| crystal | space group | theory | result |
|---|---|---|---|
| AgDySrSe₃ | #11 | r2SCAN+rVV10 shifted to the HSE06 gap | refractive index (589 nm, 16° from c) 2.74; refractive index at 589 nm in a direction 31° from the a axis 2.78; b-axis refractive index at 589 nm 2.86 |
| SnRuCa₄ | #15 | r²SCAN | net spin moment 0.10 μB per atom |